Computed values

With PBE+D3, we obtain for a sheet of Sb2S3 an E_vac − E_VBM of 5.76 eV.
With PBEsol+D3(BJ), we obtain for a sheet of monoclinic In3GaSe3S [Pm] (1-layer-thick film) an E_vac − E_VBM of 6.05 eV.
Calculations on the (1 0 0) tetragonal barium metaplumbate surface (6.0-Å-thick slab) with PBE+D3 yield an E_vac − E_VBM of 5.51 eV.
With DFT (PBEsol), we obtain for the (10-10) hexagonal SiGe surface [P63mc] (H-terminated 10.2 Å slab) an E_vac − E_VBM of 4.40 eV.
With PBE0@PBE, we obtain for the (0 1 0) orthorhombic AgTlSe surface [Pnma] (6.9-Å-thick slab) an E_vac − E_VBM of 5.76 eV.
With RPBE, we obtain for the (11-20) trigonal magnesium germanium nitride surface [P3m1] (9.6-Å-thick slab) an E_vac − E_VBM of 4.43 eV.
Calculations on the (110) surface of LiBiI4 [Imma] (9.4 Å film) with HSE06 hybrid DFT yield an E_vac − E_VBM of 6.94 eV.
With PBE0@PBE, we obtain for a (110) film of indium arsenide (ca. 11 Å thick, outermost arsenic exchanged for antimony) an E_vac − E_VBM of 5.13 eV.